Within r²SCAN, F in bcc Mo (at the Σ7 (321)[-111] STGB) (interstitial, 1.08 solute atoms/nm²) is found to have a shortest F-Mo contact of 2.15 Å, a Bader charge qB of the F impurity of -0.82 e and a GB expansion along the plane normal, referenced to the clean GB of 0.09 Å.